Q: What does r²SCAN give for Ti at the Σ5 (210)[001] symmetric tilt grain boundary in fcc Ir (most stable site, one solute atom per 0.83 nm²)?
A: The nearest Ir neighbour distance from the Ti solute is 2.58 angstrom, the Bader partial charge of the Ti impurity atom is 1.62 e and the Voronoi volume V$_{V}$ of solute Ti is 14.2 Å³.

Task: estimate the r2SCAN-D4//ωB97X-D3(BJ) result for the gas-phase dissociative ionization e⁻ + TiClBr → TiCl + Br⁺ + 2 e⁻ (remark: not checked against measurements).
Answer: thermodynamic threshold (T = 0 K) 16.17 eV

Task: estimate the HSE06 ΔSCF on r2SCAN+rVV10 geometries result for a C atom (in C3H6O; bonded to 3 H and C; C-C 1.51 Å) of reacted acetone (inserted into a surface Si-O bond) on SiO$_{2}$ (amorphous, 4.1 surface F per nm²) (coverage 0.69 per nm²) (remark: not checked against measurements; one small patch, and a learned potential made the glass; the surface is metastable, as it has a lower form; other products may be lower).
Answer: core-level C 1s binding-energy shift (relative to C bonded to 3 H and C in gaseous acetone) -0.68 eV

Q: What does HSE give for a Si dangling bond (backed by three Si, a model of the Pb1 centre) near the interface of SiO2 on Si(001) under 1.5% biaxial compression (1.0 Å into the Si from interface 1) (remark: one site in one model; this method failed its lab check)?
A: The vertical (Franck–Condon) transition level from charge state 0 to -1, above E$_{V}$ of Si is 1.24 eV, the reorganization energy in the final charge state, q = 0 → -1 is 0.29 eV, the vertical (Franck–Condon) transition level from charge state -1 to 0, above E$_{V}$ of Si is 0.50 eV, the reorganization energy in the final charge state, q = -1 → 0 is 0.45 eV and the ΔQ (0/-1) is 3.2 amu^½ Å.

Task: estimate the r2SCAN+rVV10 result for a gain peak (mostly the Ge-H stretch of GeH bonded to three Si) in the infrared difference spectrum (after less before, reacting groups only, field normal to the surface, 20 cm-1 line width) of the step PH3(g) → PH2* + H* (at the two atoms of one dimer (bare Si and bare Ge)) on clean Si(001)-2×1 (2.4 nm² cell) (remark: the product may have lower forms).
Answer: harmonic wavenumber 2082 cm-1

Q: What does harmonic transition-state theory on RPBE//rev-vdW-DF2 give for *CH$_{2}$OH → *HCHO + *H on C54-TiSi$_{2}$(111) (Si-terminated)?
A: The log10 of the forward rate constant in s⁻¹ at 200 °C is 5.4, the log10 of the forward rate constant in s⁻¹ at 300 °C is 6.6, the log10 of the forward rate constant in s⁻¹ at 400 °C is 7.4 and the log10 of the site-normalized backward rate constant in s⁻¹ at unit coverages, 300 °C is 3.0.

Task: estimate the scalar-relativistic r2SCAN result for the isolated neutral Sc–La diatomic system (lowest electronic state found).
Answer: energy separation of the two lowest-lying electronic configurations found at an internuclear distance of 1.3 Å 0.33 eV, energy separation of the two lowest-lying electronic configurations found at an internuclear distance of 1.4 Å 0.78 eV, energy separation of the two lowest-lying electronic configurations found at an internuclear distance of 1.5 Å 0.58 eV, energy separation of the two lowest-lying electronic configurations found at an internuclear distance of 1.6 Å 0.39 eV, energy separation of the two lowest-lying electronic configurations found at an internuclear distance of 1.8 Å 0.08 eV and energy separation of the two lowest-lying electronic configurations found at an internuclear distance of 2 Å 0.25 eV

Task: estimate the B2GP-PLYP-D3(BJ)//ωB97X-D3(BJ) result for RuBr$_{3}$⁻ formation by electron attachment to gas-phase RuClBr$_{3}$ with loss of a neutral chlorine atom (remark: not checked against measurements).
Answer: thermodynamic threshold (T = 0 K) -0.84 eV

Task: estimate the HSE06 on r2SCAN geometries result for a Ga atom (neighbours O at 1.87, 1.87 and 1.89 Å; H at 1.54 Å; nearest metal In at 3.00 Å; 1.54 Å from the defect) at interstitial H (charge -1; as H on metal; nearest metals Ga at 1.5 Å, In at 2.3 Å, In at 2.9 Å, In at 3.1 Å and In at 3.3 Å) in amorphous oxide with a metal composition of In:Ga:Zn = 2:1:1 (remark: such values missed their lab check; a learned potential made the glass; usually not the lowest form at this charge; includes a lasting rearrangement of the glass; the sign means little, as η is near 1).
Answer: ⁷¹Ga NMR quadrupolar coupling parameter C_Q 29.5 MHz and η$_{Q}$ 0.97

Q: What does transition-state theory on r2SCAN+rVV10 give for the reaction RuCp2 → C10H9Ru* + H* (by C-H scission; RuCp2 = bis(cyclopentadienyl)ruthenium) at a full inhibitor layer of butylphosphonic acid (bound by BuPO3H2 → PC4H10O3* + ½ H2; 5.4 per nm²) on clean (111) facet of Cu (1.48 nm² cell, gas at 10 Pa) (remark: not checked against measurements; a surface atom is drawn up, over an unknown barrier; an inhibitor lifts off the surface, over an unknown barrier; from a constrained structure, not a true saddle; includes a rearrangement of the surface; the final products' energy is unknown; the inhibitors move aside, over an unknown barrier; with estimated vibrations)?
A: The log₁₀ of the net reaction rate per surface site (s⁻¹) at 150 °C, side reactions ignored is -45.7, the log₁₀ of the net reaction rate per surface site (s⁻¹) at 250 °C, side reactions ignored is -36.9 and the log₁₀ of the net reaction rate per surface site (s⁻¹) at 350 °C, side reactions ignored is -30.9.

Q: What does HSE06-D3(BJ)//r2SCAN+rVV10 give for the reaction MoF6 → MoF5* + F* on amorphous TiO2 with 4.1 OH per nm² (1.46 nm² cell) (remark: not checked against measurements; one patch of a glass that a learned potential made)?
A: The E(adsorbed products) − E(separated reactants), with the surface annealed is -1.44 eV.

Q: What does r2SCAN-D4//PBE0-D3(BJ) give for the gas-phase reaction [ZnMe(OMe)]2 → 2 ZnMe(OMe) (remark: not checked against measurements)?
A: The dissociation enthalpy at 298 K is 151.5 kJ mol⁻¹.